DFT results

outward sulfur transport at the (0001)-oriented titanium surface (1.9 sulfur atoms per square nanometer, reaching the best surface site from the best buried site no deeper than 2.15 Å) was studied in rev-vdW-DF2 (remark: not checked against measurements; magnetic, but relaxed without spin; a whole plane shifted sideways, so it may depend on the slab's size; rough, as the saddle is mainly a motion of other atoms), where its ZPE(TS) − ZPE(IS) equals -0.02 eV and its rate prefactor ν at 300 °C equals 7.2e+12 s⁻¹.
P in-diffusion at Si-terminated TaSi2(10-12) (1.0 × 10¹⁴ P atoms/cm², from the preferred adsorption site to the preferred site up to 2.15 Å below the surface) was studied in rev-vdW-DF2 (remark: not checked against measurements; rough, as the saddle is mainly a motion of other atoms), where its ZPE(TS) − ZPE(IS) equals 0 eV and its rate prefactor ν at 300 °C equals 3.6e+12 s⁻¹.